Computed values

Q: What does DFT (r2SCAN) give for a (110)-oriented AgCu₇ surface (P4/mmm) (7.4-Å-thick slab)?
A: The mean nearest-neighbour distance is 2.475 Å, the distance between the top and bottom atomic planes of the slab is 6.157 Å and the smallest interatomic separation is 2.434 Å.

Q: What does HISS give for Sc₆PTe₃Se₂ (C2/m)?
A: The density of states within about 0.4 eV of the Fermi energy is 0.338 states/eV per atom.